ordered BiPTe0.25S0.75 in #6 was studied in HSE06 (remark: doubtful: it includes the strain energy of another functional's geometry), where its energy of mixing from BiPTe and BiPS in the Pnma structure equals 22.68 meV/atom.